DFT results

Q: What does r2SCAN+rVV10 give for the added Hf atom (originally bonded to 6 F) carrying 3 H (the surface has 3 F fewer) on HfF4(100) surface with one added formula unit of HfF4 (1.52 nm² cell)?
A: The Bader charge of the Hf atom is 2.67 e, the total Bader charge of the ligands is -1.58 e, the outward displacement of the Hf atom is -0.90 Å, the length of the Hf atom's shortest bond to the surface is 2.09 Å and the number of the Hf atom's remaining bonds to the surface is 4.